Simulation summary

## bare amorphous InGaZnO4, surface Zn atom (bonded to 3 O; 3.0 Å below the surface's top heavy atom)
r2SCAN+rVV10 results
remark: one small patch, and a learned potential made the glass
minimum bond distance r_min(Zn–O): 1.89 angstrom
Zn-O bond length (max): 1.96 angstrom

## hydroxylated wz-ZnO(0001) (5.6 μ-OH nm⁻²), surface Zn atom (bonded to 3 O, and to N of the adsorbate; 1.2 Å below the adsorbate-free surface's top heavy atom) beside the adsorbed product of the step O-H* + Sn(NMe2)4 → O-Sn(NMe2)3* + HNMe2, adsorbed at an areal density of 0.92/nm²
r2SCAN+rVV10 results
remark: the slab has an unscreened polarization field; the product may have lower forms
minimum bond distance r_min(Zn–O): 1.97 angstrom
Zn-O bond length (max): 2.03 angstrom
zinc–nitrogen bond distance to the adsorbate: 2.02 angstrom